DFT results

Compound & Case & Method & Lowest direct HSE06+G0W0 bandgap [eV] & Excess of the smallest direct quasiparticle bandgap over the fundamental one in one-shot GW from HSE06 [eV] \\
\hline
scheelite zirconium germanate & start: HSE06 & G0W0 from HSE06 & 6.96 & 0.16 \\